At the r²SCAN+U shifted to the HSE06 gap level, KMo(SO4)2 (#147) shows an E_onset (direct absorption, α = 1/μm) of 4.80 eV, a calculated absorption threshold measured from the band-gap energy of 0.83 eV, an E_onset (direct absorption, α = 10/μm) of 5.22 eV, a direct contribution to the absorption coefficient at 589 nm of 0.00 per μm and an ideal solar cell efficiency for a 0.5 μm thick absorber with direct absorption only of 0.0 %.
At the DFT (r2SCAN) level, MgCoSn (#129) shows a density of electronic states at ε_F of 0.42 per eV per atom.